Simulation summary

Task: estimate the r²SCAN result for tetragonal PdPtRhRu (P4mm, No. 99).
Answer: elastic shear modulus 125 GPa, Young's modulus 323 GPa, Poisson's ratio 0.29, mass density 14.6 g/cm3, bulk modulus of elasticity 259 GPa and Ranganathan–Ostoja-Starzewski anisotropy index 0.21

Task: estimate the r2SCAN+rVV10 result for cubic BiK₃Se₃ (P2₁3, No. 198).
Answer: elastic shear modulus 9.9 GPa, Young's modulus 24.8 GPa, Poisson's ratio 0.25, mass density 4.12 g/cm3, bulk modulus of elasticity 16.7 GPa and Ranganathan–Ostoja-Starzewski anisotropy index 0.16

Q: What does r²SCAN give for orthorhombic CuHfNiRh (Pmmm, No. 47)?
A: The elastic shear modulus is 85.4 GPa, the Young's modulus is 224 GPa, the Poisson's ratio is 0.31, the mass density is 12.1 g/cm3, the bulk modulus of elasticity is 195 GPa and the Ranganathan–Ostoja-Starzewski anisotropy index is 0.37.

Task: estimate the r²SCAN result for tetragonal AgHf₄In₃ (I4/mmm, No. 139).
Answer: elastic shear modulus 49.7 GPa, Young's modulus 130 GPa, Poisson's ratio 0.30, mass density 11.6 g/cm3, bulk modulus of elasticity 110 GPa and Ranganathan–Ostoja-Starzewski anisotropy index 0.75

Task: estimate the r²SCAN result for monoclinic In₃La₂Rh₂ (C2/m, No. 12).
Answer: elastic shear modulus 26.8 GPa, Young's modulus 72.5 GPa, Poisson's ratio 0.35, mass density 8.38 g/cm3, bulk modulus of elasticity 80.8 GPa and Ranganathan–Ostoja-Starzewski anisotropy index 2.1

Q: What does r²SCAN give for tetragonal AlInS₄Zn (I4̄, No. 82)?
A: The elastic shear modulus is 26.1 GPa, the Young's modulus is 65.7 GPa, the Poisson's ratio is 0.26, the mass density is 3.55 g/cm3, the bulk modulus of elasticity is 45.4 GPa and the Ranganathan–Ostoja-Starzewski anisotropy index is 1.2.

Q: What does r²SCAN give for rhombohedral BaNiPdZn (R3m, No. 160)?
A: The elastic shear modulus is 23.8 GPa, the Young's modulus is 62.9 GPa, the Poisson's ratio is 0.32, the mass density is 6.85 g/cm3, the bulk modulus of elasticity is 56.9 GPa and the Ranganathan–Ostoja-Starzewski anisotropy index is 2.2.

Q: What does r2SCAN+U give for monoclinic ClCoO₃Sr₂ (P2₁/m, No. 11)?
A: The elastic shear modulus is 36.3 GPa, the Young's modulus is 93.0 GPa, the Poisson's ratio is 0.28, the mass density is 4.80 g/cm3, the bulk modulus of elasticity is 65.7 GPa and the Ranganathan–Ostoja-Starzewski anisotropy index is 2.1.

Task: estimate the r2SCAN+rVV10 result for monoclinic GeRbScSe₃ (P2₁/m, No. 11).
Answer: elastic shear modulus 18.8 GPa, Young's modulus 46.6 GPa, Poisson's ratio 0.24, mass density 4.32 g/cm3, bulk modulus of elasticity 29.2 GPa and Ranganathan–Ostoja-Starzewski anisotropy index 0.94

Q: What does r²SCAN give for monoclinic K₂LiO₄V (C2/m, No. 12)?
A: The elastic shear modulus is 15.1 GPa, the Young's modulus is 40.3 GPa, the Poisson's ratio is 0.33, the mass density is 2.76 g/cm3, the bulk modulus of elasticity is 39.9 GPa and the Ranganathan–Ostoja-Starzewski anisotropy index is 7.4.

Q: What does r²SCAN give for monoclinic Ga₂P₂Sr (P2/m, No. 10)?
A: The elastic shear modulus is 47.5 GPa, the Young's modulus is 114 GPa, the Poisson's ratio is 0.20, the mass density is 4.29 g/cm3, the bulk modulus of elasticity is 64.1 GPa and the Ranganathan–Ostoja-Starzewski anisotropy index is 0.55.

Task: estimate the r²SCAN result for Sc3Sb2Se (Immm).
Answer: elastic shear modulus 46.4 GPa, Young's modulus 115 GPa, Poisson's ratio 0.24, mass density 5.32 g/cm3, bulk modulus of elasticity 74.4 GPa and Ranganathan–Ostoja-Starzewski anisotropy index 0.71

Task: estimate the r2SCAN+rVV10 result for orthorhombic Al₂As₆Ba₅ (Pbam, No. 55).
Answer: elastic shear modulus 27.8 GPa, Young's modulus 68.4 GPa, Poisson's ratio 0.23, mass density 4.95 g/cm3, bulk modulus of elasticity 41.9 GPa and Ranganathan–Ostoja-Starzewski anisotropy index 0.15

Q: What does r²SCAN give for monoclinic Ir₂MgSc₈ (C2/m, No. 12)?
A: The elastic shear modulus is 30.8 GPa, the Young's modulus is 79.8 GPa, the Poisson's ratio is 0.29, the mass density is 5.24 g/cm3, the bulk modulus of elasticity is 63.5 GPa and the Ranganathan–Ostoja-Starzewski anisotropy index is 0.51.

Q: What does r²SCAN give for BaPt3Si (P4mm)?
A: The elastic shear modulus is 48.1 GPa, the Young's modulus is 128 GPa, the Poisson's ratio is 0.33, the mass density is 12.6 g/cm3, the bulk modulus of elasticity is 126 GPa and the Ranganathan–Ostoja-Starzewski anisotropy index is 0.17.

Q: What does r²SCAN give for cubic AuFe₃N (Pm3̄m, No. 221)?
A: The elastic shear modulus is 88.2 GPa, the Young's modulus is 231 GPa, the Poisson's ratio is 0.31, the mass density is 10.7 g/cm3, the bulk modulus of elasticity is 200 GPa and the Ranganathan–Ostoja-Starzewski anisotropy index is 0.14.